Simulation summary

1. Zr5Fe4Co in P4/mmm, (110) surface plane, 6.6 Å thin film: DFT-HSE06 (remark: doubtful) work function φ 4.09 eV
2. Mg5Sn2 in Ibam, (110) surface plane, 13.1 Å thin film: DFT-r2SCAN (remark: doubtful) work function φ 3.53 eV
3. ScAl2Si in I-4m2, (100) surface, 3.9 Å film: DFT-PBEsol work function φ 4.00 eV
4. Zr2WGe2 in P4/mbm, (100) surface plane, 13.6 Å thin film: TASK work function φ 3.64 eV
5. Y4ScSb5, (100) film, about 14 Å thick ({310} on the underlying cubic axes): DFT-r2SCAN work function φ 4.13 eV
6. Ta2Fe3Co in P6_3/mmc, (10-10) surface plane, 12.2 Å thin film: DFT-PBEsol work function φ 4.36 eV
7. V8W in I4/mmm, (101) surface plane, 5.7 Å thin film: r²SCAN+D3(BJ) work function φ 3.85 eV
8. KLiRhF6 in P312, (11-20) surface plane, 7.8 Å thin film: DFT-PBEsol work function φ 6.92 eV
9. BaPdSbO6 in P312, (11-20) surface plane, 5.3 Å thin film: DFT-HSE06 work function φ 7.34 eV
10. TiZn3, film, in (0001) orientation,, around 8 Å in thickness: rev-vdW-DF2 work function φ 4.20 eV
11. RhAgTe4 in P2/m, (100) surface plane, 10.2 Å thin film: DFT-PBEsol work function φ 5.03 eV
12. BaAg2InSe4 in I-42m, (100) surface, 7.2 Å film: DFT-r2SCAN work function φ 5.91 eV
13. FeRh2Co in I-4m2, (100) surface plane, 3.6 Å thin film: DFT-PBEsol work function φ 4.79 eV
14. Y3PdZn2 in P4/mmm, (110) surface, 9.9 Å film: DFT-r2SCAN work function φ 3.34 eV
15. Fe2CoPtNi2 in P4mm, (110) surface plane, 7.3 Å thin film: DFT-PBEsol work function φ 4.89 eV
16. Y2SbTe in P4/mmm, (110) surface plane, 12.2 Å thin film: DFT-PBEsol work function φ 3.39 eV
17. L12 ZrAl3, (111) surface plane, 9.4 Å thin film: TASK work function φ 4.21 eV [experimental value: ZrAl3 (phase not stated): work function = 3.31 eV (1400 K, approximate)]
18. Ir5Pt in Cmmm, (010) surface plane, 17.3 Å thin film: DFT-PBEsol work function φ 5.71 eV
19. Ca3CuN2O in P4/mmm, (110) surface plane, 7.4 Å thin film: DFT-HSE06 work function φ 3.45 eV
20. Fe2Pd6Ag, film, in (001) orientation,, thickness ≈ 8 Å, indices referred to the ordered cell: MS0 work function φ 4.31 eV
21. Ti2VIr3 in P4/mmm, (101) surface plane, 11.0 Å thin film: BEEF-vdW work function φ 4.02 eV
22. WPt5 in Cmmm, (100) surface plane, 5.8 Å thin film: DFT-PBEsol work function φ 5.40 eV
23. ZrTiZnGa in I-4m2, (100) surface plane, 8.3 Å thin film: HISS+SOC work function φ 4.06 eV
24. PtB, film, in (100) orientation,, around 8 Å in thickness: DFT-r2SCAN work function φ 5.13 eV